HfSiO4 (I41/amd), F on O's site next to Ti on Hf's site, charge 0, spin 1/2, about Cs symmetry, nucleus: O with 1 Si at 1.62 Å, 1 Ti at 2.01 Å and 1 Hf at 2.21 Å, 2.01 Å from the atom with the most spin / DD-PBE0 on HSE06 geometries / ¹⁷O A_iso: 6.05 MHz / anisotropic part b of the ¹⁷O hyperfine interaction (A∥ = a_iso + 2b): -1.48 MHz / N↑ − N↓ in the atom's Voronoi cell: 0.014 electrons
monoclinic ZrO2 (P21/c), Sr on Zr's site next to a vacancy of O, charge +1, spin 1/2, on the O site with 3 Zr at a mean 2.09 Å, about C1 symmetry, nucleus: O with 3 Zr at 2.04 to 2.11 Å, 2.7 Å from the atom with the most spin / r²SCAN on HSE06 geometries (remark: this charge is never the stable one; in a test radical the isotropic part was over 25% off the all-electron value) / ¹⁷O A_iso: -5.06 MHz / anisotropic part b of the ¹⁷O hyperfine interaction (A∥ = a_iso + 2b): -4.65 MHz
α-Al2O3 (R-3c), C on Al's site next to Zn on Al's site, charge -1, spin 1/2, about C1 symmetry, nucleus: O with 1 C at 1.36 Å, 1 Zn at 2.02 Å and 2 Al at 2.06 to 2.15 Å, 1.36 Å from the atom with the most spin / r²SCAN on HSE06 geometries (remark: in a test radical the isotropic part was over 25% off the all-electron value) / ¹⁷O A_iso: -23.8 MHz / anisotropic part b of the ¹⁷O hyperfine interaction (A∥ = a_iso + 2b): -14.3 MHz
cubic Y₂O₃, Hf_Y–N_O, charge -1, spin 1/2, on the Y site with 6 O at a mean 2.28 Å, about C1 symmetry, nucleus: O with 4 Y at 2.22 to 2.29 Å, 4.16 Å from the atom with the most spin / DD-PBE0 on HSE06 geometries / ¹⁷O A_iso: -16.6 MHz / anisotropic part b of the ¹⁷O hyperfine interaction (A∥ = a_iso + 2b): -3.55 MHz / ¹⁷O quadrupole coupling constant: -0.90 MHz / N↑ − N↓ in the atom's Voronoi cell: 0.067 electrons
ferroelectric orthorhombic HfO₂, Al_Hf–Si_Hf, charge 0, spin 1/2, about C1 symmetry, nucleus: O with 1 Al at 1.89 Å and 2 Hf at 2.07 to 2.20 Å, 2.38 Å from the atom with the most spin / HSE (remark: a lower, rearranged state exists; the electron may be partly the host's own) / ¹⁷O A_iso: -32.8 MHz / anisotropic part b of the ¹⁷O hyperfine interaction (A∥ = a_iso + 2b): -27.4 MHz / ¹⁷O quadrupole coupling constant: -1.22 MHz / asymmetry parameter of the electric-field-gradient (EFG) tensor: 0.19 / N↑ − N↓ in the atom's Voronoi cell: 0.161 electrons / atomic s spin population ρs (PAW sphere): 0.005 electrons
quartz-type GeO₂, P_Ge–Y_Ge, charge +1, spin 1/2, about C1 symmetry, nucleus: O with 1 Ge at 1.71 Å and 1 Y at 2.06 Å, 2.87 Å from the atom with the most spin / HSE (remark: a lower, rearranged state exists) / ¹⁷O A_iso: -9.58 MHz / anisotropic part b of the ¹⁷O hyperfine interaction (A∥ = a_iso + 2b): -7.62 MHz / ¹⁷O quadrupole coupling constant: -5.76 MHz / asymmetry parameter of the electric-field-gradient (EFG) tensor: 0.19 / N↑ − N↓ in the atom's Voronoi cell: 0.043 electrons / atomic s spin population ρs (PAW sphere): 0.001 electrons
HfZrO₄ (Pc), Ga_Hf–Va_O, polar orthorhombic phase, Hf and Zr in alternate (001) planes, charge -2, spin 1/2, on the O site with 2 Hf and 1 Zr at a mean 2.11 Å, about C1 symmetry, nucleus: O with 2 Hf at 2.11 to 2.25 Å and 2 Zr at 2.16 to 2.20 Å, 2.2 Å from the atom with the most spin / HSE / ¹⁷O A_iso: -8.07 MHz / anisotropic part b of the ¹⁷O hyperfine interaction (A∥ = a_iso + 2b): -5.32 MHz / ¹⁷O quadrupole coupling constant: 1.14 MHz / asymmetry parameter of the electric-field-gradient (EFG) tensor: 0.80 / N↑ − N↓ in the atom's Voronoi cell: 0.065 electrons / atomic s spin population ρs (PAW sphere): 0.001 electrons
h-BN (P63/mmc), N on B's site next to O on N's site, at the measured lattice, charge 0, spin 1/2, about Cs symmetry, nucleus: O with 2 B at 1.37 Å, part of the defect, 2.3 Å from the atom with the most spin / DD-PBE0 on HSE06 geometries / ¹⁷O A_iso: -24.3 MHz / anisotropic part b of the ¹⁷O hyperfine interaction (A∥ = a_iso + 2b): -4.35 MHz / ¹⁷O quadrupole coupling constant: 6.03 MHz / N↑ − N↓ in the atom's Voronoi cell: 0.023 electrons
α-quartz SiO₂, Hf_Si–Naᵢ, charge 0, spin 1/2, about C1 symmetry, nucleus: O with 2 Si at 1.62 to 1.63 Å, 3.39 Å from the atom with the most spin / DD-PBE0 on HSE06 geometries (remark: this charge is never the stable one) / ¹⁷O A_iso: -14.0 MHz / anisotropic part b of the ¹⁷O hyperfine interaction (A∥ = a_iso + 2b): -1.71 MHz / ¹⁷O quadrupole coupling constant: -5.59 MHz / N↑ − N↓ in the atom's Voronoi cell: 0.028 electrons
bixbyite In₂O₃ (Ia3̄), C_O–Sn_In, charge 0, spin 1/2, on the In site with 6 O at a mean 2.18 Å, about C1 symmetry, nucleus: O with 1 Sn at 2.16 Å and 3 In at 2.16 to 2.29 Å, 2.88 Å from the atom with the most spin / PBEsol on HSE06 geometries / ¹⁷O A_iso: -23.2 MHz / anisotropic part b of the ¹⁷O hyperfine interaction (A∥ = a_iso + 2b): -9.72 MHz / ¹⁷O quadrupole coupling constant: 1.73 MHz / N↑ − N↓ in the atom's Voronoi cell: 0.060 electrons
β-Ga₂O₃ (C2/m), F_O–Fe_Ga, charge 0, spin 2, on the O site with 3 Ga at a mean 1.91 Å and the Ga site with 6 O at a mean 2.00 Å, about C1 symmetry, nucleus: O with 3 Ga at 1.86 to 2.01 Å and 1 Fe at 2.19 Å, 2.19 Å from the atom with the most spin, mean of 2 alike / r²SCAN on HSE06 geometries (remark: in a test radical the isotropic part was over 25% off the all-electron value) / ¹⁷O A_iso: -10.8 MHz / anisotropic part b of the ¹⁷O hyperfine interaction (A∥ = a_iso + 2b): -1.91 MHz
rutile TiO2 (P42/mnm), Al on Ti's site next to Mg on Ti's site, charge 0, spin 1/2, about C1 symmetry, nucleus: O with 1 O at 1.33 Å, 1 Al at 2.04 Å and 1 Ti at 2.23 Å, with the most spin / DD-PBE0 on HSE06 geometries (remark: a lower, rearranged state exists) / ¹⁷O A_iso: -32.9 MHz / anisotropic part b of the ¹⁷O hyperfine interaction (A∥ = a_iso + 2b): -80.7 MHz / ¹⁷O quadrupole coupling constant: -14.2 MHz / N↑ − N↓ in the atom's Voronoi cell: 0.460 electrons
rutile SnO2 (P42/mnm), Ru on Sn's site, charge 0, spin 1, about D2h symmetry, nucleus: O with 1 Ru at 1.99 Å and 2 Sn at 2.10 Å, 1.99 Å from the atom with the most spin, mean of 2 alike / PBEsol on HSE06 geometries / ¹⁷O A_iso: 0.69 MHz / anisotropic part b of the ¹⁷O hyperfine interaction (A∥ = a_iso + 2b): -5.85 MHz / ¹⁷O quadrupole coupling constant: 6.02 MHz / N↑ − N↓ in the atom's Voronoi cell: 0.110 electrons
cubic MgO (Fm3̄m), N_O–Va_Mg, charge -1, spin 1, about C2v symmetry, nucleus: O with 6 Mg at 2.08 to 2.14 Å, 2.93 Å from the atom with the most spin, mean of 2 alike / HSE / ¹⁷O A_iso: -4.25 MHz / anisotropic part b of the ¹⁷O hyperfine interaction (A∥ = a_iso + 2b): -4.13 MHz / ¹⁷O quadrupole coupling constant: -0.93 MHz / asymmetry parameter of the electric-field-gradient (EFG) tensor: 0.60 / N↑ − N↓ in the atom's Voronoi cell: 0.044 electrons / atomic s spin population ρs (PAW sphere): 0.001 electrons
zircon-type ZrSiO₄, F_O–P_Si, charge +1, spin 1/2, about Cs symmetry, nucleus: O with 1 Si at 1.65 Å and 2 Zr at 2.18 to 2.25 Å, 2.57 Å from the atom with the most spin / r²SCAN on HSE06 geometries (remark: this charge is never the stable one; in a test radical the isotropic part was over 25% off the all-electron value) / ¹⁷O A_iso: -38.7 MHz / anisotropic part b of the ¹⁷O hyperfine interaction (A∥ = a_iso + 2b): -10.1 MHz
hexagonal La2O3 (P-3m1), Si on La's site next to interstitial O, charge 0, spin 1/2, about C1 symmetry, nucleus: O with 4 La at 2.31 to 2.54 Å, part of the defect, 5.75 Å from the atom with the most spin / PBEsol on HSE06 geometries (remark: this charge is never the stable one) / ¹⁷O A_iso: 0.00 MHz / anisotropic part b of the ¹⁷O hyperfine interaction (A∥ = a_iso + 2b): -0.08 MHz / ¹⁷O quadrupole coupling constant: -1.20 MHz / N↑ − N↓ in the atom's Voronoi cell: 0.000 electrons